We ran transition-state theory on r2SCAN+rVV10 on the reaction [C6H5O3P]H* + Hf(NMe2)4 → [C6H5O3P]Hf(NMe2)3* + HNMe2 (Hf(NMe2)4 = tetrakis(dimethylamido)hafnium) at a full inhibitor layer of phenylphosphonic acid (bound by PhPO3H2 + OH* → PC6H5O3* + H* + H2O; 3.3 per nm²) on amorphous HfO2 with 6.7 OH per nm² (1.19 nm² cell, gas at 10 Pa) (remark: not checked against measurements; from a constrained structure, not a true saddle; one patch of a glass that a learned potential made; the top may be a constrained point on the way into the layer; with estimated vibrations) and found that its Arrhenius activation energy for reaction from the adsorbed state (250 °C) is 1.17 eV, its log10(ν / s⁻¹) of the reaction out of the adsorbed state at 250 °C is 9.8, its log10(k/s⁻¹) from the adsorbed state at 250 °C is -1.4, its log10 of the reverse rate constant in s⁻¹ at 250 °C is 7.9 and its log10 γ (γ = reaction probability per collision) at 250 °C is -11.8.
When the reaction Si-H* + Hf(MeCp)2Me(OMe) → Si-Hf(MeCp)2(OMe)* + CH4 (Hf(MeCp)2Me(OMe) = methoxo(methyl)bis(methylcyclopentadienyl)hafnium) on H-passivated Si(110) with a single H bonded to every outermost Si atom (cell footprint 1.25 nm², gas pressure set to 10 Pa) is calculated with transition-state theory on HSE06-D3(BJ)//r2SCAN+rVV10 (remark: r2SCAN+rVV10 missed its lab check on sticking probabilities), the Arrhenius activation energy for reaction from the adsorbed state (250 °C) is 1.41 eV, the log10(k/s⁻¹) from the adsorbed state at 250 °C is -1.8, the log10 of the reverse rate constant in s⁻¹ at 250 °C is -3.9 and the log10 γ (γ = reaction probability per collision) at 250 °C is -13.9.
We ran transition-state theory on r2SCAN+rVV10 on the reaction C5H7O2* + H2 → Hacac + H* at a full inhibitor layer of acetylacetone (enol) (bound by Hacac + OH* → C5H7O2* + H2O; 2.5 per nm²) on disordered RuO2 layer on Ru(0001), with 3.8 OH per nm² (a model of ruthenium's native oxide) (1.57 nm² cell, gas at 10 Pa) (remark: this method missed its lab check on layers' densities and losses; may be too slow, as its settled product isn't used; one patch of a glass that a learned potential made) and found that its Arrhenius activation energy for reaction from the adsorbed state (250 °C) is 1.40 eV, its log10(ν / s⁻¹) of the reaction out of the adsorbed state at 250 °C is 12.5, its log10(k/s⁻¹) from the adsorbed state at 250 °C is -1.0, its log10 of the reverse rate constant in s⁻¹ at 250 °C is 5.1, its Arrhenius activation energy for product desorption into the gas phase at 250 °C is 1.61 eV and its log10 of the pre-exponential factor for product desorption in s⁻¹ at 250 °C is 17.9.
We ran transition-state theory on HSE06-D3(BJ)//r2SCAN+rVV10 on the reaction C4H9S* + H2O → BuSH + OH* at a full inhibitor layer of butanethiol (bound by BuSH + OH* → C4H9S* + H2O; 5.7 per nm²) on w-CoO(0001) with a bridging OH density of 5.7 × 10¹⁴ cm⁻² (Co native oxide model) (cell footprint 1.40 nm², gas pressure set to 10 Pa) (remark: r2SCAN+rVV10 missed its lab check on layers' densities and losses; includes a rearrangement of the surface; may be too slow, as its settled product isn't used) and found that its Arrhenius activation energy for reaction from the adsorbed state (250 °C) is 0.28 eV and its log10(k/s⁻¹) from the adsorbed state at 250 °C is 10.2.
We ran transition-state theory on HSE06-D3(BJ)//r2SCAN+rVV10 on the reaction Ru(EtCp)2 → RuC14H17* + H* (Ru(EtCp)2 = bis(ethylcyclopentadienyl)ruthenium) at a full inhibitor layer of aniline (bound by aniline → C6H6N* + H*; 1.4 per nm²) on dried amorphous SiO2, with strained, exposed Si and 1.4 free OH per nm² (1.45 nm² cell, gas at 10 Pa) (remark: not checked against measurements; one patch of a glass that a learned potential made; the slab has a lower form; with estimated vibrations) and found that its Arrhenius activation energy for reaction from the adsorbed state (250 °C) is 2.51 eV, its log10(k/s⁻¹) from the adsorbed state at 250 °C is -13.1, its log10 of the reverse rate constant in s⁻¹ at 250 °C is 2.1 and its log10 of the forward rate per site in s⁻¹ at 250 °C, ignoring the reverse reaction is -18.1.
When the reaction [C4H9S]* + MoCl5 → Cl* + [C4H9S]MoCl4 at a full inhibitor layer of butanethiol (bound by BuSH → C4H9S* + ½ H2; 6.1 per nm²) on pristine Co(0001) (cell footprint 1.47 nm², gas pressure set to 10 Pa) is calculated with transition-state theory on optB88-vdW//r2SCAN+rVV10 (remark: not checked against measurements; a higher saddle may lie on the way; an inhibitor lifts off the surface, over an unknown barrier; from a constrained structure, not a true saddle; includes a rearrangement of the surface; the adsorbed precursor is ionized, so this holds only at about one per cell; the top may be a constrained point on the way into the layer; with estimated vibrations), the Arrhenius activation energy for reaction from the adsorbed state (400 °C) is 2.91 eV and the log10(k/s⁻¹) from the adsorbed state at 400 °C is -9.7.
We ran transition-state theory on rev-vdW-DF2//r2SCAN+rVV10 on the reaction MoCl5 → MoCl4* + Cl* at a full inhibitor layer of ethanol (bound by EtOH → C2H5O* + H*; 5.1 per nm²) on bare C54-phase TiSi2(001) (cell footprint 1.57 nm², gas pressure set to 10 Pa) (remark: not checked against measurements; from a constrained structure, not a true saddle; the adsorbed precursor is ionized, so this holds only at about one per cell; the inhibitors move aside, over an unknown barrier; the slab has a lower form; the top may be a constrained point on the way into the layer; with estimated vibrations) and found that its Arrhenius activation energy for reaction from the adsorbed state (400 °C) is 0.61 eV, its log10(k/s⁻¹) from the adsorbed state at 400 °C is 7.6 and its log10 of the forward rate per site in s⁻¹ at 400 °C, ignoring the reverse reaction is 3.1.
When the reaction [C6H6N]* + HfCl4 → Cl* + [C6H6N]HfCl3* at a full inhibitor layer of aniline (bound by aniline → C6H6N* + ½ H2; 3.5 per nm²), less one molecule per cell, on W(110) surface covered by half a monolayer of oxygen on triply coordinated sites in a (2×1) pattern (cell footprint 1.70 nm², gas pressure set to 10 Pa) is calculated with transition-state theory on r2SCAN+rVV10 (remark: not checked against measurements; from a constrained structure, not a true saddle; with estimated vibrations), the Arrhenius activation energy for reaction from the adsorbed state (250 °C) is 0.25 eV, the log10(ν / s⁻¹) of the reaction out of the adsorbed state at 250 °C is 13.1, the log10(k/s⁻¹) from the adsorbed state at 250 °C is 10.7 and the log10 of the forward rate per site in s⁻¹ at 250 °C, ignoring the reverse reaction is 4.1.
We ran transition-state theory on r2SCAN+rVV10 on the reaction Al(iBu)3 → C12H26Al* + H* (by C-H scission; Al(iBu)3 = triisobutylaluminium) at a full inhibitor layer of aniline (bound by aniline → C6H6N* + ½ H2; 1.9 per nm²) on pristine Ru(0001) (cell footprint 1.57 nm², gas pressure set to 10 Pa) (remark: not checked against measurements; with estimated vibrations) and found that its Arrhenius activation energy for reaction from the adsorbed state (250 °C) is 1.19 eV, its log10(ν / s⁻¹) of the reaction out of the adsorbed state at 250 °C is 13.1, its log10(k/s⁻¹) from the adsorbed state at 250 °C is 1.6, its log10 of the reverse rate constant in s⁻¹ at 250 °C is 3.8 and its log10 γ (γ = reaction probability per collision) at 250 °C is 0.0.
We ran transition-state theory on r2SCAN+rVV10 on the reaction [C2H4S2]H* + Ru(EtCp)2 → [C2H4S2]Ru(EtCp)* + EtCpH (Ru(EtCp)2 = bis(ethylcyclopentadienyl)ruthenium) at a full inhibitor layer of 1,2-ethanedithiol (bound by ethanedithiol → C2H5S2* + ½ H2; 6.1 per nm²) on pristine Cu(111) (cell footprint 1.48 nm², gas pressure set to 10 Pa) (remark: not checked against measurements; with estimated vibrations) and found that its Arrhenius activation energy for reaction from the adsorbed state (250 °C) is 1.55 eV, its log10(ν / s⁻¹) of the reaction out of the adsorbed state at 250 °C is 13.9, its log10(k/s⁻¹) from the adsorbed state at 250 °C is -1.1, its log10 of the reverse rate constant in s⁻¹ at 250 °C is 1.2, its Arrhenius activation energy for product desorption into the gas phase at 250 °C is 1.57 eV and its log10 of the pre-exponential factor for product desorption in s⁻¹ at 250 °C is 17.7.
When the reaction RuCpEt(CO)2 → Ru(C5H5)Et(CO)* + CO* (RuCpEt(CO)2 = dicarbonyl(cyclopentadienyl)(ethyl)ruthenium) at a full inhibitor layer of aniline (bound by aniline → C6H6N* + ½ H2; 4.5 per nm²) on clean TiN(100) (cell footprint 1.78 nm², gas pressure set to 10 Pa) is calculated with transition-state theory on rev-vdW-DF2//r2SCAN+rVV10 (remark: not checked against measurements; from a constrained structure, not a true saddle; with estimated vibrations), the Arrhenius activation energy for reaction from the adsorbed state (250 °C) is 3.90 eV, the log10(k/s⁻¹) from the adsorbed state at 250 °C is -25.6 and the log10 γ (γ = reaction probability per collision) at 250 °C is -40.7.
We ran transition-state theory on optB88-vdW//r2SCAN+rVV10 on the reaction Ru(cymene)* + H2 → RuH(cymene)* + H* (with that H on an atom that held the fragment) on amorphous MoO3 with 4.1 OH per nm² (a model of molybdenum's native oxide), carrying the product of Ru(cymene)(chd) → Ru(cymene)* + chd (cell footprint 1.46 nm², gas pressure set to 10 Pa) (remark: not checked against measurements; a lower path may exist; from a constrained structure, not a true saddle; includes a rearrangement of the surface; one patch of a glass that a learned potential made; the precursor's own reaction is doubtful; with estimated vibrations) and found that its Arrhenius activation energy for reaction from the adsorbed state (250 °C) is 0.28 eV, its log10(k/s⁻¹) from the adsorbed state at 250 °C is 11.5 and its log10 of the forward rate per site in s⁻¹ at 250 °C, ignoring the reverse reaction is 2.4.
We ran transition-state theory on rev-vdW-DF2//r2SCAN+rVV10 on the reaction MoOCl3* + H2 → MoHOCl2* + HCl on a-TiO2 (4.1 OH/nm²) bearing O-MoOCl3* from O-H* + MoOCl4 → O-MoOCl3* + HCl (cell footprint 1.46 nm², gas pressure set to 10 Pa) (remark: not checked against measurements; an unconfirmed saddle; one patch of a glass that a learned potential made; with estimated vibrations) and found that its Arrhenius activation energy for reaction from the adsorbed state (250 °C) is 0.72 eV, its log10(k/s⁻¹) from the adsorbed state at 250 °C is 4.5, its log10 of the reverse rate constant in s⁻¹ at 250 °C is 12.5 and its log10 γ (γ = reaction probability per collision) at 250 °C is -9.0.
We ran transition-state theory on HSE06-D3(BJ)//r2SCAN+rVV10 on the reaction Ru(acac)2* + H2 → RuH(acac)* + Hacac on amorphous Ta2O5 with 4.7 OH per nm², carrying the product of O-H* + Ru(acac)3 → O-Ru(acac)2* + Hacac (cell footprint 1.27 nm², gas pressure set to 10 Pa) (remark: not checked against measurements; a higher saddle may lie on the way; an unconfirmed saddle; from a constrained structure, not a true saddle; one patch of a glass that a learned potential made; the slab has a lower form) and found that its Arrhenius activation energy for reaction from the adsorbed state (250 °C) is 1.36 eV, its log10(k/s⁻¹) from the adsorbed state at 250 °C is -0.4 and its log10 of the reverse rate constant in s⁻¹ at 250 °C is 12.1.
We ran transition-state theory on rev-vdW-DF2//r2SCAN+rVV10 on the reaction O-H* + Ru(EtCp)(dmpd) → O-Ru(EtCp)* + Hdmpd (Ru(EtCp)(dmpd) = (2,4-dimethylpentadienyl)(ethylcyclopentadienyl)ruthenium) on W native oxide, modeled as a-WO3 with 4.1 OH/nm² (cell footprint 1.46 nm², gas pressure set to 10 Pa) (remark: this method missed its lab check on sticking probabilities; a lower path may exist; one patch of a glass that a learned potential made; the saddle may be that of another motion) and found that its Arrhenius activation energy for reaction from the adsorbed state (250 °C) is 0.25 eV, its log10(k/s⁻¹) from the adsorbed state at 250 °C is 10.5, its log10 of the reverse rate constant in s⁻¹ at 250 °C is 10.3 and its log10 γ (γ = reaction probability per collision) at 250 °C is -1.3.
When the reaction N-H* + NiCp2 → N-Ni(C5H5)* + CpH (NiCp2 = bis(cyclopentadienyl)nickel) on amorphous Si3N4 surface with 4.3 NH2 nm⁻² and 4.3 NH nm⁻² (cell footprint 1.16 nm², gas pressure set to 10 Pa) is calculated with transition-state theory on ωB97M-V//r2SCAN+rVV10 (remark: r2SCAN+rVV10 missed its lab check on sticking probabilities; a lower path may exist; a spin crossing wasn't calculated; its edge-sharing tetrahedra may be unusually reactive; one patch of a glass that a learned potential made; the slab has a lower form), the Arrhenius activation energy for reaction from the adsorbed state (250 °C) is 1.87 eV, the log10(k/s⁻¹) from the adsorbed state at 250 °C is -7.9, the log10 of the reverse rate constant in s⁻¹ at 250 °C is 6.3 and the log10 γ (γ = reaction probability per collision) at 250 °C is -17.7.
When the reaction HfCl4 → HfCl3* + Cl* at a full inhibitor layer of aniline (bound by aniline → C6H6N* + ½ H2; 3.9 per nm²), less one molecule per cell, on Mo(110) surface covered by half a monolayer of oxygen on triply coordinated sites in a (2×1) pattern (cell footprint 1.82 nm², gas pressure set to 10 Pa) is calculated with transition-state theory on rev-vdW-DF2//r2SCAN+rVV10 (remark: not checked against measurements; from a constrained structure, not a true saddle; the top may be a constrained point on the way into the layer; with estimated vibrations), the Arrhenius activation energy for reaction from the adsorbed state (250 °C) is 0.55 eV, the log10(k/s⁻¹) from the adsorbed state at 250 °C is 6.8, the log10 of the reverse rate constant in s⁻¹ at 250 °C is 4.4 and the log10 of the forward rate per site in s⁻¹ at 250 °C, ignoring the reverse reaction is -1.5.
We ran transition-state theory on rev-vdW-DF2//r2SCAN+rVV10 on the reaction O-H* + Ru(tmm)(CO)3 → O-Ru(CO)3(tmm·H)* (Ru(tmm)(CO)3 = tricarbonyl(trimethylenemethane)ruthenium) at a full inhibitor layer of (dimethylamino)trimethylsilane (bound by SiMe3(NMe2) + H* → SiC3H9* + C2H7N; 3.3 per nm²), less one molecule per cell, on Si0.5Ge0.5(100) carrying OH on the Si and H on the Ge of each dimer, alternately on either side of the row (cell footprint 1.22 nm², gas pressure set to 10 Pa) (remark: not checked against measurements; one random arrangement of the alloy; with estimated vibrations) and found that its Arrhenius activation energy for reaction from the adsorbed state (250 °C) is 1.39 eV, its log10(k/s⁻¹) from the adsorbed state at 250 °C is -1.4, its log10 of the reverse rate constant in s⁻¹ at 250 °C is 4.8 and its log10 of the forward rate per site in s⁻¹ at 250 °C, ignoring the reverse reaction is -11.4.
We ran transition-state theory on r2SCAN+rVV10 on the reaction MoO2Cl2 → MoO2Cl* + Cl* at a full inhibitor layer of bis(dimethylamino)dimethylsilane (bound by SiMe2(NMe2)2 → SiC4H12N* + C2H6N*; 1.3 per nm²), less one molecule per cell, on bare cubic TaN(100), distorted (1.54 nm² cell, gas at 10 Pa) (remark: not checked against measurements; the ideal slab's distortion is peculiar to this cell; with estimated vibrations) and found that its Arrhenius activation energy for reaction from the adsorbed state (400 °C) is 0.49 eV, its log10(ν / s⁻¹) of the reaction out of the adsorbed state at 400 °C is 13.2 and its log10(k/s⁻¹) from the adsorbed state at 400 °C is 9.6.
We ran transition-state theory on ωB97M-V//r2SCAN+rVV10 on the reaction O-H* + HfCl4 → O-HfCl3* + HCl on GaN(0001) with 75% of the surface Ga atoms bearing OH and 25% bearing H2O (cell footprint 1.05 nm², gas pressure set to 10 Pa) (remark: r2SCAN+rVV10 missed its lab check on sticking probabilities; a lower path may exist; includes a surface proton's move; other bonds change too; the polar slab has an unscreened field; the slab has a lower form) and found that its Arrhenius activation energy for reaction from the adsorbed state (250 °C) is 0.26 eV and its log10(k/s⁻¹) from the adsorbed state at 250 °C is 9.9.
When the reaction O-H* + MoCl5 → O-MoCl4* + HCl at a full inhibitor layer of benzoic acid (bound by PhCOOH + OH* → C7H5O2* + H2O; 4.5 per nm²), less one molecule per cell, on amorphous Al2O3 with 7.2 OH per nm² (1.11 nm² cell, gas at 10 Pa) is calculated with transition-state theory on r2SCAN+rVV10 (remark: not checked against measurements; an unconfirmed saddle; one patch of a glass that a learned potential made; other bonds change too; the slab has a lower form; with estimated vibrations), the Arrhenius activation energy for reaction from the adsorbed state (400 °C) is 0.63 eV, the log10(ν / s⁻¹) of the reaction out of the adsorbed state at 400 °C is 11.3, the log10(k/s⁻¹) from the adsorbed state at 400 °C is 6.6, the log10 of the reverse rate constant in s⁻¹ at 400 °C is 6.7 and the log10 γ (γ = reaction probability per collision) at 400 °C is -5.3.
We ran transition-state theory on optB88-vdW//r2SCAN+rVV10 on the reaction HfCl4 → HfCl3* + Cl* at a full inhibitor layer of butanethiol (bound by BuSH → C4H9S* + ½ H2; 5.7 per nm²), less one molecule per cell, on pristine Ir(111) (cell footprint 1.59 nm², gas pressure set to 10 Pa) (remark: not checked against measurements; with estimated vibrations) and found that its Arrhenius activation energy for reaction from the adsorbed state (250 °C) is 1.35 eV, its log10(k/s⁻¹) from the adsorbed state at 250 °C is 0.1, its log10 of the reverse rate constant in s⁻¹ at 250 °C is 3.8 and its log10 of the forward rate per site in s⁻¹ at 250 °C, ignoring the reverse reaction is -5.8.